DFT-LDA gives a S substitutional on O (SO) (2-fold site) in InNaGe$_2$O$_6$ pyroxene (1-in-24 replacement) (remark: doubtful: it includes the strain energy of another functional's geometry) a substitution energy of 3.0 eV.
SCAN+rVV10 gives Pb substituting for In in SrNi4In2 (I4/mcm) (1 in 8) (remark: doubtful: it includes the strain energy of another functional's geometry) a substitution energy of 0.4 eV.
DFT (PBEsol) gives a Pb substitutional on Nb (PbNb) in D022 Al$_3$Nb (I4/mmm) (1-in-9 replacement) a substitution energy of 4.9 eV.
HSE06 hybrid DFT predicts that a B substitutional on Si (BSi) (site 1 of 2) in CdMgSi$_2$P$_4$ (I-4) (1-in-8 replacement) (remark: doubtful: it includes the strain energy of another functional's geometry) has a substitution energy of 2.1 eV.
DFT-LDA predicts that a Br substitutional on O (BrO) in α-GaAgO$_2$ (1-in-14 replacement) (remark: doubtful: it includes the strain energy of another functional's geometry) has a substitution energy of 4.4 eV.
WC gives Bi substituting for Ru (site 1 of 2) in Ba4Ru3O10 (Cmce) (1 in 6) (remark: doubtful: it includes the strain energy of another functional's geometry) a substitution energy of 2.0 eV.
MS2 predicts that a P substitutional on S (PS) (next to 2 Ca and 4 Ge) in Ca$_3$GeS$_4$ (Pmm2) (1-in-16 replacement) (remark: doubtful: it includes the strain energy of another functional's geometry) has a substitution energy of 1.8 eV.
DFT (PBEsol) predicts that a C substitutional on N (CN) in Zr$_4$YN$_4$ (I4/m) (1-in-16 replacement) has a substitution energy of 1.9 eV.
DFT (PBEsol) gives a Hg substitutional on In (HgIn) (9-fold site) in In$_5$PtY$_3$ (P31m) (1-in-15 replacement) a substitution energy of -0.2 eV.
r2SCAN meta-GGA gives an Y substitutional on Ti (YTi) in cubic Laves phase Cr$_2$Ti (1-in-8 replacement) a substitution energy of 2.5 eV.
DFT (PBEsol) gives a Sb substitutional on Cr (SbCr) in Pt$_5$CrP (P4/mmm) (1-in-4 replacement) a substitution energy of 0.3 eV.
DFT (PBEsol) predicts that Mg substituting for Ca in CaYAu2Ga4 (Amm2) (1 in 4) has a substitution energy of 1.2 eV.
SCAN+rVV10 predicts that a N substitutional on O (NO) (next to 2 Ca and 2 Sn) in Sn$_2$Ca$_3$O$_7$ (Cmc2$_1$) (1-in-14 replacement) (remark: doubtful: it includes the strain energy of another functional's geometry) has a substitution energy of 5.1 eV.
SevenNet-0 (machine-learned potential) gives Pd substituting for Co in Be4CoAl (F-43m) (1 in 8) a substitution energy of 0.0 eV.
SCAN+rVV10 gives I substituting for Te in Sb2Se2Te (R-3m) (1 in 7) (remark: doubtful: it includes the strain energy of another functional's geometry) a substitution energy of 0.0 eV.
r²SCAN+rVV10 gives Mo substituting for As in NaMgAsO4 (I-4) (1 in 5) a substitution energy of -0.6 eV.
PET-MAD-S 1.6 (machine-learned potential) gives a Ge substitutional on Si (GeSi) (site 3 of 9) in ordered Sn$_{0.25}$Si$_{0.75}$ (P3m1) (1-in-27 replacement) a substitution energy of -0.1 eV.
PET-OMAD-S (machine-learned potential) predicts that an As substitutional on Te (AsTe) (site 4 of 4) in ReMo$_2$NbTe$_8$ (Pmm2) (1-in-32 replacement) (remark: doubtful: it includes the strain energy of another functional's geometry) has a substitution energy of 0.5 eV.
MACE-MPA-0 (machine-learned potential) gives a B substitutional on C (BC) in W$_2$HfC$_2$ (R-3m) (1-in-14 replacement) a substitution energy of 0.2 eV.
r²SCAN+SOC predicts that a N substitutional on C (NC) in ZrHfCS (P-6m2) (1-in-8 replacement) has a substitution energy of -1.0 eV.
BEEF-vdW gives a Zr substitutional on Hf (ZrHf) (9-fold site) in Ga$_3$CuHf$_3$ (C2/m) (1-in-18 replacement) (remark: doubtful: it includes the strain energy of another functional's geometry) a substitution energy of -0.2 eV.
r²SCAN-L gives a B substitutional on C (BC) in TaTiCN (R3m) (1-in-7 replacement) (remark: doubtful: it includes the strain energy of another functional's geometry) a substitution energy of 0.6 eV.
optB88-vdW predicts that a Ga substitutional on Zn (GaZn) in ZnSr$_4$ (Pm-3m) (1-in-8 replacement) has a substitution energy of -0.3 eV.
r2SCAN meta-GGA predicts that a Cu substitutional on Au (CuAu) (3-fold site) in Al$_2$Au$_4$Sr$_3$ (C2/m) (1-in-12 replacement) has a substitution energy of 1.4 eV.
DFT (PBEsol) gives Sn substituting for Al (site 2 of 2) in Ga4Al3As7 (P1) (1 in 6) (remark: doubtful) a substitution energy of 1.5 eV.
TM predicts that a Hg substitutional on Al (HgAl) (next to 2 Ni and 6 Ru) in Al$_7$NiRu$_6$ (R-3) (1-in-14 replacement) (remark: doubtful: it includes the strain energy of another functional's geometry) has a substitution energy of 3.1 eV.
DFT-LDA predicts that a Ge substitutional on Pb (GePb) (site 3 of 3) in Sn$_3$Pb$_5$Te$_8$ (Cmmm) (1-in-10 replacement) has a substitution energy of 0.7 eV.
DFT-LDA predicts that Pb substituting for Cu in MgCu2SiS4 (Pmn21) (1 in 8) (remark: doubtful: it includes the strain energy of another functional's geometry) has a substitution energy of 2.6 eV.
vdW-DF-cx gives a Lu substitutional on Hf (LuHf) in HfSe$_3$ (P2$_1$/m) (1-in-8 replacement) (remark: doubtful: it includes the strain energy of another functional's geometry) a substitution energy of 0.0 eV.
PET-OMAD-S (machine-learned potential) gives Al substituting for In (next to 4 Ag and 8 Ti) in Ti4AgIn3 (Fmmm) (1 in 12) a substitution energy of -0.2 eV.
DFT-LDA gives a Se substitutional on Sb (SeSb) in Al$_2$GaP$_2$Sb (Imm2) (1-in-5 replacement) (remark: doubtful: it includes the strain energy of another functional's geometry) a substitution energy of -0.5 eV.
WC predicts that a Zn substitutional on Al (ZnAl) (site 2 of 2) in Al$_4$BaO$_7$ (C2/c) (1-in-8 replacement) (remark: doubtful: it includes the strain energy of another functional's geometry) has a substitution energy of 6.1 eV.